RPBE//r2SCAN+rVV10 predicts that the reaction Y-O-H* + Zr(NMe2)4 → Y-O-Zr(NMe2)3* + HNMe2 (next cycle's ligand exchange; following O-H* + YCp3 → O-Y(C5H5)2* + CpH and then O-Y(C5H5)2* + H2O → O-Y(C5H5)(OH)* + CpH and then O-Y(C5H5)(OH)* + H2O → O-Y(OH)2* + CpH; the grafted Y is bonded to three O and one OH of the surface) on (101) face of α-cristobalite (SiO2) bearing 4.9 single silanols (≡Si–OH) per square nanometre (1.63 nm² cell) (remark: r2SCAN+rVV10 missed its lab check on barriers; a barrierless path may exist; a lower path may exist; a surface group had already gained or lost an atom, unlike in the equation; the starting fragment isn't quite the equation's) has an activation barrier (from the adsorbed state) of 0.47 eV, a transition-state energy (relative to the separated reactants) of 0.15 eV, a reverse barrier (from the adsorbed products) of 0.95 eV and an overall barrier (largest rise from any state to a later one, desorption included) of 0.47 eV.